Calculations on WNbS2Te2 (space group #160) (1:1 superlattice) with PBE+D3(BJ) yield a ΔHf of -0.62 eV per atom. Calculations on ReW2 (space group #69) with LDA (remark: doubtful: it includes the strain energy of another functional's geometry) yield a ΔHf of 0.11 eV per atom. Calculations on a two-dimensional crystal of MoTe2 (molybdenum ditelluride) (bilayer, one layer rotated by 180°, Te directly above Mo) with PBE yield an E_vac − E_CBM of 3.84 eV. Calculations on ordered Sr0.5Ca0.5H2 (space group #129) (2:2 superlattice) with PBE yield a harmonic mean of the directional hole effective masses of 0.308 mₑ, a VRH shear modulus G of 27.83 GPa, a Hill Young's modulus EH of 67.34 GPa, a ν (Hill average) of 0.210, a polycrystalline P-wave velocity of 5.631 km s⁻¹ and a speed of sound (shear waves, polycrystal) of 3.412 km s⁻¹. With WC, we obtain for HfZrV4 (space group F-43m) (1 + 1 superlattice) a density of electronic states g(E) within roughly 0.4 eV on either side of the Fermi level of 1.989 states/eV per atom. Calculations on a two-dimensional crystal of TiSe2 (titanium diselenide) (bilayer, parallel stacking, Se over Se) with PBE+D3(BJ) yield a lattice parameter a of 3.477 Å, an average nearest-neighbor distance of 2.544 Å, a height difference Δz between the highest and lowest atoms of 9.689 Å and a centre-to-centre interlayer spacing of 6.552 Å. With rev-vdW-DF2, we obtain for a two-dimensional crystal of BSb (boron antimonide) (bilayer, one layer rotated by 180°, Sb at the hollow site) (remark: doubtful) an interlayer binding energy Eb of the two sheets of 1.239 J m-2. Calculations on MoW3 (space group R-3m) with r2SCAN yield a density of electronic states g(E) within roughly 0.4 eV on either side of the Fermi level of 0.459 states/eV per atom. With PET-OMat-S+D3(BJ) (machine-learned potential), we obtain for a two-dimensional crystal of ordered InSe0.5S0.5 (bilayer, one layer rotated by 180°, Se directly above In) an interlayer binding energy Eb of the two sheets of 0.297 J m-2. Calculations on RbCsSe (space group #129) (1:1 superlattice) with PBE (remark: doubtful) yield a harmonic mean of the directional hole effective masses of 2.757 mₑ. Calculations on NiCoTe4 (space group #164) (2:2 superlattice) with PBE yield a theoretical band gap of 0.00 eV. Calculations on Bi3Sn3Th2 (space group #166) (1:1 superlattice) with LDA (VWN) yield a theoretical band gap of 0.00 eV. With SevenNet-l3i5 (machine-learned potential), we obtain for La2AlGaO6 (space group P4/mmm) (1 + 1 superlattice) a VRH shear modulus G of 104.2 GPa and a Hill Young's modulus EH of 263.3 GPa. With PBE, we obtain for InBSb2 (space group #115) a density of electronic states g(E) within roughly 0.4 eV on either side of the Fermi level of 0.192 states/eV per atom. Calculations on ordered Hf0.5Zr0.5N (space group #187) with PBE yield a volume per atom of 11.9 Å³ per atom. Calculations on AlScB2N4 (space group #156) (1:1 superlattice) with PBEsol yield a calculated density of 3.452 g/cm3, an average nearest-neighbor distance of 1.668 Å, a lattice parameter a of 2.922 Å, a c-axis length of 9.730 Å, a mean nearest-neighbour (NN) distance of aluminum for a coordination number of 4 of 1.838 Å and a mean nearest-neighbour (NN) distance of scandium for a coordination number of 4 of 1.998 Å.